Calculated properties

Within DFT-r2SCAN, arsenic-substituted Al0.67Sc0.33N in the wurtzite structure at an anion-site concentration of 8.33% (0 GPa, one Al32Sc16N44As4 quasirandom supercell, spatially uniform +P to −P switching through P6_3/mmc) (remark: the same calculation in r2SCAN+rVV10 missed its lab check; real films switch at far lower fields) is found to have an intrinsic Ec from the steepest slope of the path (forward) of 28.0 MV/cm and an intrinsic switching field from the maximum slope of the energy path, backward of 28.9 MV/cm. Within DFT-r2SCAN, oxygen vacancy with incorporated nitrogen near the interface between amorphous La2O3 and the amorphous HfO2 beneath it (0.5 Å from interface 1 on the amorphous HfO2 side) (remark: one site in one model; a lower structure may be missing; includes a wider rearrangement of the stack; not checked against measurements) is found to have an E_bind of N (isolated-atom reference, positive = stable against loss of the atom), same charge +2 with and without the atom of 2.13 eV and a binding energy of N relative to a free N atom (positive if bound), Fermi level at the VBM of amorphous La2O3 of 5.26 eV. Within r²SCAN+rVV10, a short-circuited Mo(110)/Hf0.5Zr0.5O2(001)/Mo(110) capacitor with a polar Pca2_1 film (8 cation planes thick, ordered alloy, bcc Mo strained to fit the film, abrupt single-domain model, polarization counted from cubic fluorite, with 1 O added for each outermost cation at its top interface, polarized toward the top interface) (remark: not checked against measurements) is found to have a change in conduction band offset at the top electrode relative to the stoichiometric interface of 0.06 eV. Within DFT-r2SCAN, an O atom (bonded to 3 Ga; 3.43 Å from the defect) at an O vacancy with one H 2.5 Å away (charge -1; as H on metal; the missing O was bonded to 2 Ga and 2 Zn; the metals nearest to the vacant site are Zn at 1.6 Å, Ga at 2.1 Å, Ga at 2.2 Å, Zn at 2.4 Å and Ga at 3.6 Å) in amorphous ternary oxide containing gallium and zinc in a mole ratio of 2 to 1 (remark: such values missed their lab check; a learned potential made the glass; metals trap two of the electrons) is found to have a ¹⁷O quadrupolar coupling constant C_Q of 6.55 MHz and a ηQ of 0.11. Within TASK, a regular Si-Si bond near the interface of SiO2 on relaxed Si0.25Ge0.75(001) (0.7 Å into the Si0.25Ge0.75 from interface 2) (remark: one site in one model; shallow levels aren't counted) is found to have an equilibrium defect charge state across the full band gap of Si0.25Ge0.75 of 0.00 e. Within rev-vdW-DF2, the band of the bend of OH bonded to Hf and Sn (mixed with the Sn-O stretch of OH bonded to Hf and Sn; the lower in wavenumber of 2 such; one mode per cell) at the reacting site after the step Sn-O-H* + HfCl4 → Sn-O-HfCl3* + HCl (earlier: SnCl4 binds at O-H and loses Cl as HCl, then H2O replaces the grafted group's Cl with OH, releasing HCl (three times)) on α-cristobalite SiO2(101) with a single-silanol density of 4.9 nm⁻² (cell area 1.6 nm²) (remark: not checked against measurements; the product may have lower forms; less sure, as it couples to atoms that were held) is found to have an IIR per cell (E ⊥ surface) of 38 km/mol. The reaction Co* + Cl* + H(Me2amd)(g) → Co(Me2amd)* + HCl(g) (Me2amd = N,N'-dimethylacetamidinate) at the added Co atom (originally bonded to 4 Cl) on CoCl2(10-14) + 1 CoCl2 unit (1.49 nm² surface cell) was studied in HSE06-D3(BJ)//r²SCAN+rVV10 (remark: not checked against measurements; another spin state is close in energy), where its ΔE_rxn for the ligand-uptake step equals -0.30 eV. one Sb atom filling a monovacancy 2.3 Å beneath the Ru(10-11) surface was studied in RPBE on rescaled rev-vdW-DF2 geometries (remark: the same calculation in rev-vdW-DF2 missed its lab check on pure metals), where its substitutional impurity formation energy (μ_Sb set by gaseous SbH3 minus 3/2 H2, μ_Ru by bulk solid Ru) equals 0.12 eV and its E_seg (vs. equivalent site 4.4 Å deep, negative when this site is preferred) equals 0.23 eV. Within RPBE ΔSCF on r²SCAN+rVV10 geometries, a C atom (in a molecule with no bond to the surface; bonded to 3 H and C) of intact adsorbed Pt(MeCp)Me3 on clean (110) surface of NiAl (adsorption density 1.08 nm⁻²) (remark: not checked against measurements) is found to have a core-level C 1s binding-energy shift (relative to C bonded to 3 H and C in gaseous Pt(MeCp)Me3, after adding the adsorbate-free surface's work function) of -1.22 eV. Within rev-vdW-DF2, silicon substituting for boron next to an adsorbed hydrogen atom in suspended monolayer h-BN (remark: depends on the cell's size; not checked against measurements) is found to have an Eb for neutral defects (positive = bound) of 4.08 eV. Within HSE06 on r²SCAN geometries, an O atom (bonded to 3 Ga; 3.07 Å from the defect) at interstitial H (charge -1; as H on metal; nearest metals Ga at 1.5 Å, Ga at 2.6 Å, Ga at 3.4 Å, Ga at 3.4 Å and Ga at 3.5 Å) in amorphous Ga2O3 (remark: such values missed their lab check; a learned potential made the glass; usually not the lowest form at this charge) is found to have a ¹⁷O quadrupolar coupling constant C_Q of 6.31 MHz. the aqueous cleavage of the Al-N bond of AlF2(H2O)-NHAl(OH)2(H2O) (a cluster model of AlN) by H3PO4 (3 further explicit waters, etchant at 1 mol/L, a path on which the metal first binds the new group) was studied in LC-ωPBE-D3(BJ)/SMD//B3LYP-D4 (remark: this method missed its lab check; the change with temperature is unreliable; rough, as its top isn't a saddle; the metal has fewer neighbors than in many solids, so may react far more easily than its film; the metal may hold too few waters; ωB97M-V's barriers on metals are below measured ones; forms with a further bridge, which can be much lower, were left out), where its log10(k_Eyring/s⁻¹) per bond at 80 °C with 1 mol/L etchant equals 4.3 and its log10(k_Eyring/s⁻¹) per bond at 160 °C with 1 mol/L etchant equals 6.2. Within PBEsol on rescaled r²SCAN geometries, iodine in an interstitial position (I_i) in molybdenum [Im-3m] (preferred site, I adjacent to 9 Mo, host Mo shifted off lattice positions, I from HI with H2 evolution) (remark: not checked against measurements; the small cell strains the interstitial, raising its energy) is found to have an E_sol (no ZPE) of 10.38 eV and a heat of solution with the ZPE correction calculated in r2SCAN of 10.41 eV. Zn on Al's site next to interstitial H in wurtzite AlN [P63mc] (charge -1, spin 1/2, about Cs symmetry, nucleus: Al with 4 N at 1.88 to 1.91 Å and 1 H at 1.96 Å, 1.96 Å from the atom with the most spin, mean of 2 alike) was studied in DFT-HSE06 (remark: this charge is never the stable one; the isotropic part lacks core polarization), where its ²⁷Al Fermi contact coupling A_iso equals -15.5 MHz and its ²⁷Al dipolar hyperfine coupling b (A∥ = a_iso + 2b) equals 1.54 MHz. Within RPBE on r²SCAN geometries, substitutional Pt on the Mo site in amorphous Mo2C (mean value over the sites sampled) (remark: not checked against measurements; a learned potential made the glass; some hops differ from the host atom's; sites were chosen for an easy hop of the host's atom) is found to have a solute–vacancy binding energy for an adjacent Mo vacancy (positive = attraction) of 0.43 eV and a vacancy-mechanism activation energy referenced to Mo self-diffusion, ΔEm − Eb with Eb positive for attraction of -0.64 eV. an extra In atom in amorphous W4N (relaxed from the largest voids, mean over sites) was studied in DFT-r2SCAN (remark: this method missed its lab check; a learned potential made the glass; a lower path may be missing; other atoms move most in some hops; single hops understate the barrier to diffusion), where its lowest hopping barrier (single jump) equals 2.71 eV.